Computed values

At the PET-OMat-S (machine-learned potential) level, Ta6Mn4CoPd (space group I4/mmm, No. 139) shows an incompressibility of 217 GPa. At the DD-r²SCANH level, Rb3AuBr2 (space group I4/mmm, No. 139) shows a theoretical direct gap Eg,dir of 4.883 eV. At the mBEEF level, PdPt7Si4 (space group I-42m) shows a formation energy per atom of -0.8 eV/atom. At the HSE06 level, sodium disulfide (space group Immm, No. 71) shows a crystal density of 1.933 g/cm3, an average distance from each atom to its closest neighbor of 2.489 angstrom, a length of lattice vector a of 4.339 angstrom, a lattice constant b of 5.640 angstrom, a c lattice constant of 7.732 angstrom and a Na-site bond length averaged over the 6 nearest neighbours of 2.889 angstrom. Experiment gives NaS (α, Na2O2 type, P-62m) a density of 2.01 g/cm³.